Computed values

Within r²SCAN+rVV10, the (100) face of PdPtFe2 (#139) (film 7.6 angstroms in thickness) is found to have a density of states within about 0.2 eV of the Fermi energy of 0.759 states/eV per atom, a near-EF spin polarization of -66.74 % and a maximum local spin moment of 3.333 μ_B.